First-principles data

Within PBE, the (001) facet of C54 TiSi₂ (thickness t = 8.6 Å) is found to have a surface energy of 1.92 J/m².
The (110) facet of L10 FeNi [No. 123] (thickness t = 5.2 Å) was studied in AM05, where its surface energy equals 3.01 J/m².
Within AM05, the (11-20) facet of PdSe [No. 194] (thickness t = 7.6 Å) (remark: doubtful: it includes the strain energy of another functional's geometry) is found to have a surface energy of 0.51 J/m².
The (001) facet of β-BiAsO₄ (thickness t = 5.8 Å) was studied in LAK (remark: doubtful: it includes the strain energy of another functional's geometry), where its surface energy equals 0.64 J/m².
Within PET-OMAD-S (machine-learned potential), the (11-20) surface of δ-WN [P-6m2] (5.7 Å film) is found to have a surface energy of 1.82 J/m².
Within PBE, the (001) facet of orthorhombic PdSi (thickness t = 6.1 Å) (remark: doubtful: it includes the strain energy of another functional's geometry) is found to have a surface energy of 1.53 J/m².
The (110) facet of chalcopyrite ZnSnAs₂ [No. 122] (thickness t = 10.3 Å) was studied in SCAN (remark: doubtful: it includes the strain energy of another functional's geometry), where its surface energy equals 0.68 J/m².
The (101) facet of KNi₂S₂ [No. 139] (thickness t = 11.0 Å) was studied in r2SCAN (remark: doubtful: it includes the strain energy of another functional's geometry), where its surface energy equals 0.43 J/m².